Compound & Symmetry & Method & Result \\
\hline
C₁₅H₁₀ClNO₂ & P1̄, no. 2 & r2SCAN+rVV10 & elastic constant (C11) 21.6 GPa; elastic constant (C12) 10.4 GPa; elastic constant (C13) 6.6 GPa; elastic constant (C22) 21.8 GPa; elastic constant (C23) 9.4 GPa; elastic constant (C33) 27.7 GPa \\
N₂H₇GaF₄ & C2/m, no. 12 & HSE & computed least direct gap 7.47 eV; computed band gap with spin-orbit coupling 7.33 eV \\
CuCa₂O₂Br₂ & I4/mmm, no. 139 & r2SCAN+U+rVV10 & field gradient Vzz (Br) -1.47 ×10²¹ V/m²; field gradient's asymmetry (Br) 0.00; quadrupole coupling size (Br) 11.0 MHz; highest NQR line (Br) 5.48 MHz \\
zirconium triselenide & Cmcm, no. 63 & r2SCAN+SOC & valence spin splitting 0.00 meV; valence spin splitting coefficient α 0.00 eV Å; conduction spin splitting 0.00 meV; conduction spin splitting coefficient α 0.00 eV Å \\
yttrium molybdate & P4̄2₁m, no. 113 & r²SCAN & distance to the next valence band 0.00 eV \\
MgCaLi₂Cl₆ & R3, no. 146 & r2SCAN shifted to the HSE06 gap & refractive index at long wavelengths 1.70; electronic permittivity 2.89; refractive index at 589 nm 1.72; birefringence at long wavelengths 0.003; birefringence at 589 nm 0.003; Abbe number 48 \\
Al₉HfLi₂ & P4/mmm, no. 123 & r²SCAN & volume 16.2 Å³ per atom \\
Bi₂Zr₄Sb & I4̄2d, no. 122 & r²SCAN & field gradient Vzz (Zr) 3.50 ×10²¹ V/m²; field gradient's asymmetry (Zr) 0.81; quadrupole coupling size (Zr) 14.9 MHz; highest NQR line (Zr) 4.06 MHz; field gradient Vzz (Bi) 9.65 ×10²¹ V/m²; field gradient's asymmetry (Bi) 0.88 \\
BaCa2Mg2Ga2 & R-3m & r²SCAN & colour CIELAB (L*) 77; colour CIELAB (a*) -1; colour CIELAB (b*) 4; colour CIELAB (C*) 4 \\
Sn₂AuZr & P4/mmm, no. 123 & r²SCAN & nearest neighbours (Au–Sn) 3.06 Å; nearest neighbours (Zr–Sn) 3.06 Å \\
Ga₅Ag₇ & C2/m, no. 12 & r²SCAN & interband ε2 (3 eV) 9.1; interband ε2 (5 eV) 3.5 \\
PdRh₄Ru & P4/mmm, no. 123 & r²SCAN & absorption of a small sphere in water (400 to 700 nm) 6.6 μm²/μm³; absorption of a small sphere in water (700 to 1350 nm) 1.4 μm²/μm³ \\
Sn₂MnSc₂ & C2/m, no. 12 & r²SCAN & states at the Fermi level per eV per atom of its element (Sc 3d) 0.69; states at the Fermi level per eV per atom of its element (Mn 3d) 0.30; states at the Fermi level per eV per atom of its element (Sn 5s) 0.010; states at the Fermi level per eV per atom of its element (Sn 5p) 0.13 \\
Al₂Y₂Ge₃ & C2/m, no. 12 & r²SCAN & mean Bader charge (Y) 1.64 e; mean Bader charge (Al) 1.61 e; mean Bader charge (Ge) -2.17 e \\
Pd₃CoAs₂ & Ibam, no. 72 & r²SCAN & magnetic moment 0.00 μB per atom \\
MnCd₂TlBr₈ & P1̄, no. 2 & r2SCAN+U+rVV10 & electron density of states mass 3.3 m_e; effective density of conduction states at 300 K 1.5e+20 per cm³; distance to the next conduction band of its spin 2.89 eV; distance to the conduction bottom of the other spin 2.59 eV; hole mass 2.1 m_e; hole density of states mass 2.8 m_e \\